compound	space group	system	theory	remark	result
surface step RuCl₂(CO)₃* + H* → RuCl(CO)₃* + HCl* on an Ru(0001) slab carrying 9.8 preadsorbed H atoms per nm²	-	periodic surface cell of 1.02 square nanometres	RPBE//rev-vdW-DF2	the barrier may be too high, as the path starts above the reactants' lowest state; the barrier may be too low, as DFT didn't follow the whole path; DFT didn't follow the whole path	transition-state energy relative to the separately adsorbed reactants 1.23 eV
α-cristobalite SiO2(101) with 2.4 OSiMe3 and 2.4 OH per nm²	-	B atom (bonded to 3 H, and to O of the surface) of intact adsorbed BH3, coverage 0.61 per nm²	HSE06 ΔSCF on r²SCAN+rVV10 geometries	its lab check passed, but had no case like this; one of several forms of this termination; at best metastable, as a reacted form is lower	B 1s binding energy (referenced to the vacuum level of the adsorbate-free surface, calibrated to one measured line) 193.86 eV
rock salt magnesia	-	Li–vacancy defect pair (LiMg–VMg), charge 0, spin 1/2, about C2v symmetry, nucleus: O with 1 O at 1.33 Å, 1 Li at 2.07 Å and 2 Mg at 2.32 Å, with the most spin, mean of 2 alike	r²SCAN on HSE06 geometries	in a test radical the isotropic part was over 25% off the all-electron value	¹⁷O Fermi contact term -66.7 MHz; A_dip(¹⁷O) (A∥ = A_iso + 2A_dip) -79.3 MHz
4H-SiC	P63mc	F on C's site next to vanadium (V, which isn't a vacancy) on Si's site, 4H polytype, charge +3, spin 1/2, on the quasi-cubic site of C and the quasi-cubic site of Si, about C1 symmetry, nucleus: V with 4 C at 1.89 to 2.18 Å and 3 Si at 2.56 to 2.62 Å, part of the defect and with the most spin	r²SCAN on HSE06 geometries	-	Voronoi atomic spin population ρ 0.931 electrons
Ge–H oxidation in Ge(SiH₃)₂(OH)–H (SiGe model cluster) by HO₂⁻(aq)	-	concerted oxidation with 3 additional explicit waters, etchant concentration 1 mol L⁻¹	ωB97M-V/C-PCM//B3LYP-D4	this method missed its lab check; probably too high, as this functional overestimates saddles with a long O-O bond	Gibbs energy of the transition state relative to the separated reactants (Ge-O forms, H-O forms, Ge-H breaks, O-O breaks and H transfer, 25 °C) 102.9 kJ/mol
aqueous cleavage of the Si-C bond of Si(OH)F2-CH2SiH3 (a cluster model of SiC or SiCO) by water (helped by NH3)	-	3 additional explicit water molecules, 1 M etchant, associative mechanism	LC-ωPBE-D3(BJ)/SMD//B3LYP-D4	this method missed its lab check	maximum Gibbs energy rise from the reactants or any minimum to a later transition state at 25 °C 146.8 kJ/mol; base-10 logarithm of the per-bond Eyring rate in s⁻¹ at 25 °C and an etchant concentration of 1 mol L⁻¹ -12.9
2H-aluminium nitride	-	Zn–Zr defect pair (ZnAl–ZrAl), charge +1, spin 1/2, about Cs symmetry, nucleus: Al with 4 N at 1.87 to 1.90 Å, 1.9 Å from the atom with the most spin, mean of 2 alike	HSE06	the isotropic part lacks core polarization	smallest-magnitude principal component of A(²⁷Al) -22.1 MHz; ²⁷Al principal hyperfine constant Aii (middle in magnitude) -24.7 MHz; largest-magnitude principal component of A(²⁷Al) -25.4 MHz
IrAl	Pm-3m	randomly placed Si atoms on Al sites, 11.8 per 100 lattice sites, or 24% of the Al sites, atoms at rest, averaged over directions	PBEsol + Kubo-Greenwood	over 15% unsure, as the sampled cells differ; the extrapolation to zero broadening is over 20% unsure; may be somewhat high, as the method gives the perfect crystal a resistivity too; a cell changed shape, which a film might not allow	residual (zero-temperature) resistivity 8.1 μΩ·cm; ρ_res/c (c = defect concentration) 0.69 μΩ cm per % of sites
anatase TiO₂ (I41/amd) with W/(W+Ti) = 6.25% (1.8×10²¹ cm⁻³)	-	periodic dopants in charge state q = 0, undoped lattice parameters from r2SCAN, w/o SOC	r²SCAN	not checked against measurements	EF − EC (rigid-band approximation, undoped host at the same electron concentration) 0.611 eV; rigid-band density of states at the Fermi level of the undoped host at the same electron concentration 1.5e+22 per eV per cm³
gaseous WCl4(OiPr)2	-	name: tetrachlorodiisopropoxotungsten	r²SCAN-D4//ωB97X-D3(BJ)	not checked against measurements; the ion is at best metastable	adiabatic ionisation potential (AIP) 9.01 eV
indium(III) phosphide	P6₃mc	wurtzite, uniaxial tension along [101̄0], all other stress components relaxed	RPBE	-	true tensile stress at 15% strain 9.10 GPa; true tensile stress at 16.4% strain 9.20 GPa; true tensile stress at 17.5% strain 9.13 GPa; true tensile stress at 18.8% strain 8.83 GPa; true tensile stress at 20% strain 8.11 GPa
hexagonal gallium(III) nitride	-	Sc–N defect pair (Sc_{Ga}–Nᵢ), lowest-energy configuration for each charge state	r²SCAN	not checked against measurements	charge-state transition level (-/0) referenced to the VBM 1.86 eV; shift per unit pressure of the (0/-1) defect level measured from the valence band edge, ET − EV 3 meV/GPa; pressure coefficient of EC − ε(0/-1) 33 meV/GPa
Re-for-W substitution in amorphous WSi₂	-	mean of the per-site values	PBEsol on r²SCAN geometries	not checked against measurements; a learned potential made the glass; sites were chosen for an easy hop of the host's atom	defect-pair binding energy with a neighbouring V_W (positive: attractive, negative: repulsive) 0.17 eV; vacancy exchange barrier with a neighboring W vacancy 2.41 eV; vacancy-mechanism activation energy referenced to W self-diffusion, ΔEm − Eb with Eb positive for attraction -0.11 eV
non-crystalline In-Ga oxide of metal composition In:Ga = 1:2	-	O atom (bonded to 2 In and 1 Ga; to 3 In and 1 Ga without the defect; 2.20 Å from the defect) at an O vacancy (charge +2; the missing O was bonded to 1 In and 2 Ga; nearest metals Ga at 2.4 Å, In at 2.5 Å, Ga at 2.5 Å, In at 3.1 Å and Ga at 3.6 Å)	HSE06 on r²SCAN geometries	such values missed their lab check; a learned potential made the glass; includes a lasting rearrangement of the glass	¹⁷O quadrupole coupling C_Q (eQV_zz/h) 5.79 MHz
amorphous Si3N4 with 4.3 NH2 and 4.3 NH per nm²	-	band of the antisymmetric N-H stretch of weakly hydrogen-bonded NH2 bonded to Si (mixed with the symmetric N-H stretch of hydrogen-bonded NH2 bonded to Si; one mode per cell) at the reacting site before the step N-H* + SiMe3(NMe2) → N-SiMe3* + HNMe2, 1.2 nm² cell	rev-vdW-DF2	such values missed their lab check in r2SCAN+rVV10; one small patch, and a learned potential made the glass	vibrational frequency in the harmonic approximation 3408 cm⁻¹
surface SiH₃N(CH₃)₂ splitting into N(CH₃)₂ and SiH₃, all adsorbed, on Ni/Si-terminated NiSi(111) precovered with 1.7 CH₂CHCH₂ per nm²	-	periodic surface cell of 1.16 square nanometres	harmonic transition-state theory on RPBE//rev-vdW-DF2	may be too fast, as any rise to the separated fragments isn't counted	log10(sr) at 300 °C, with sr the reactive sticking coefficient without blocking by the layer -10.7
amorphous In-Ga oxide (In:Ga = 3:1)	-	O atom (bonded to 2 In and 1 Ga; 2.60 Å from the defect) at an O vacancy (charge +2; the missing O was bonded to 2 In and 2 Ga; nearest metals Ga at 2.2 Å, Ga at 2.3 Å, In at 2.3 Å, In at 2.4 Å and Ga at 3.6 Å)	LAK on r²SCAN geometries	such values missed their lab check; a learned potential made the glass	¹⁷O quadrupole coupling C_Q (eQV_zz/h) 4.28 MHz
alpha-gallia	-	Cu-on-Ga substitution (CuGa), charge state 0, 2 unpaired spins, defect concentration 1e20 cm⁻³, isotropic average	HSE06 (partly with r²SCAN force constants) + T-matrix and Boltzmann transport	the same calculation in r2SCAN missed its lab check; leaves out scattering by the defect's spin or reorientation	300 K lattice thermal conductivity with phonon MFPs boundary-limited to 20 nm 5.62 W/(m·K); 300 K lattice thermal conductivity with phonon MFPs boundary-limited to 100 nm 8.55 W/(m·K); 300 K lattice thermal conductivity with phonon MFPs boundary-limited to 1000 nm 12.4 W/(m·K)
O vacancy at the 180° domain boundary on the (010) plane in polar Pca2₁ Hf₀.₅Zr₀.₅O₂	-	with the tetragonal pattern kept and the polar layers in register, cations ordered in planes that alternate along c, at -1% biaxial strain across the polar axis, charge 0, defect at (0.25, 0.75, 0.25) of the non-polar parent's cell, 3-fold O site, one defect per 53 Å² of wall	HSE06 on r²SCAN+rVV10 geometries	not checked against measurements	magnitude of the energy change of the defect from one domain to the other 0.007 eV
a free-standing (111) film of 5 cation layers cut from cubic (Fm-3m) ZrO2	-	with 2 × (O replaced by 2 F) on each face per 45 Å² cell	one-shot HSE06 on r²SCAN+rVV10 orbitals and geometries	not checked against measurements; the film left that phase as it relaxed, and what it became depends on the search; the bare film was held to its symmetry	surface reaction energy for HF on the bare film, per O swapped for 2 F with H₂O eliminated (negative if downhill) -2.258 eV
non-crystalline As₂Se₃	-	reaction As-Se + HCl → As-Cl + H-Se of one molecule with one As-Se bond, at one 2.4 Å bond picked as typical, with the attacked As bonded to 3 Se, and the leaving Se to 1 Se and 1 As at an angle of 97° to the bond	r²SCAN on r²SCAN+rVV10 geometries	barely checked against measurements; a learned potential made the glass; other bonds change too; probably about 0.2 eV too low, to judge by coupled cluster on molecules; the highest of 2 saddles	E_act with respect to the molecule's most favorable state next to the bond 1.32 eV
cubic yttrium(III) oxide	Ia3̄	Ca–Zr defect pair (CaY–ZrY), q = 0, Y sites with Y–O = 2.28 Å (×6) and Y–O = 2.25–2.33 Å (×6), respectively	r²SCAN	-	2-atom average of the O net atomic charge (Bader) at 1.4 Å from the defect center -1.42 e; Bader partial charge q on one oxygen atom lying 2.8 Å from the defect center -1.46 e; 2-atom average of the O net atomic charge (Bader) at 2.9 Å from the defect center -1.44 e; Bader partial charge q on one yttrium atom lying 3.0 Å from the defect center 2.20 e; Bader partial charge q on one oxygen atom lying 3.1 Å from the defect center -1.46 e; Bader partial charge q on one oxygen atom lying 3.2 Å from the defect center -1.44 e
Cl* on O-precovered, Si-terminated tetragonal WSi₂(112) (2.4 O/nm²)	-	periodic surface cell of 1.24 square nanometres	rev-vdW-DF2	this method missed its lab check on clean surfaces; the surface itself rearranges; the layer has a lower arrangement that the search missed	ΔE_ads (negative for stable adsorption) -3.88 eV; adsorption energy relative to that on the clean surface (positive = destabilized) -0.07 eV
product complex of the gas-phase ligand exchange Sn(N(CH3)2)4 + Zn(C2H5)2 → Sn(N(CH3)2)3(C2H5) + Zn(N(CH3)2)(C2H5)	-	spin multiplicity 1	PW6B95-D3(BJ)//ωB97X-D3(BJ)	not checked against measurements	enthalpy minus the summed enthalpies of the isolated reactants, all at 298 K -106.0 kJ/mol